DFT results

paramontroseite VO2 [Pnma, orthorhombic], +3.6% shear strain between [001] and [100]
functional: BEEF-vdW
net moment: 0.3 μB per atom

La3GdY4Bi4 [C2/m, monoclinic]
functional: HSE06
net moment: 0.7 μB per atom

MnNi5 [Cmmm, orthorhombic], +3.38% shear strain between [100] and [010]
functional: PBEsol+SOC
net moment: 1.0 μB per atom

ordered MnS0.75Te0.25 [Cm, monoclinic]
functional: HSE12s
remark: not the ground state
net moment: 2.5 μB per atom